rev-vdW-DF2//r2SCAN+rVV10 gives the reaction GeH4(g) → GeH3* + H* (dissociative adsorption) at the two atoms of one dimer (bare Si and bare Si) on clean strained-Si (001) surface (2×1, +3.0% in-plane strain) (surface supercell of 2.51 nm²) (remark: r2SCAN+rVV10 missed its lab check on barriers) an activation energy from the adsorbed state of 0.31 eV, a transition-state energy relative to the separated reactants of -0.12 eV, a backward reaction barrier of 2.07 eV and an overall activation energy, largest rise from any state to a later one of 0.31 eV.